Computed values

Q: What does DFT (r2SCAN) give for tetragonal CaSc<sub>2</sub>Pd<sub>2</sub> intermetallic [P4/mbm, tetragonal]?
A: The lattice parameter along the a axis is 7.884 Å, the unit-cell parameter c is 3.408 Å, the density is 5.375 g/cm^3, the mean NN distance is 2.866 Å and the smallest interatomic separation is 2.821 Å.

Q: What does r2SCAN+rVV10 give for As substituting for P (site 1 of 2) in P2WO8 [C2/m] (25% As)?
A: The lattice parameter along the a axis is 15.33 Å, the b-axis length is 5.179 Å, the unit-cell parameter c is 6.996 Å, the average distance from the dopant site to its 4 nearest neighbors is 1.687 Å and the volumetric strain based on volume per atom is 1.641 %.

Task: estimate the CHGNet 0.3.0+D3(BJ) (machine-learned potential) result for monoclinic SrCaNi<sub>4</sub>F<sub>12</sub> (strontium calcium nickel fluoride) [C2/m, monoclinic].
Answer: volume 13 Å3/atom

Task: estimate the PET-OMat-S+D3(BJ) (machine-learned potential) result for monoclinic PtBr<sub>3</sub> (platinum bromide) [C2/c, monoclinic].
Answer: formation energy from the elements -0.5 eV per atom
Experiment gives PtBr3 (R-3) a formation enthalpy of -120.9 kJ/mol (298 K).